Calculated properties

La2Ir3PdAl4 [P-4m2]; r2SCAN; DOS(EF): 0.61 per eV per atom
Mg3In12Sn [P4/mmm]; r2SCAN; DOS(EF): 0.40 per eV per atom
Mg2Rh5ZnAs2 [P4/mbm]; r2SCAN; DOS(EF): 0.27 per eV per atom
MgTi2FeIr2Ga2 [P-4m2]; r2SCAN; DOS(EF): 0.46 per eV per atom